Simulation summary

Within optB88-vdW//rev-vdW-DF2, the reaction TaBr5* + Al* → TaBr4* + AlBr* on Al-terminated Al3Ta(110) precovered with 17.2 Al per nm² (1.4 nm² cell) (remark: the same calculation in rev-vdW-DF2 missed its lab check on clean surfaces' barriers; the saddle has no imaginary mode on a rigid slab) is found to have an activation barrier from reactants adsorbed at infinite separation of 0.37 eV.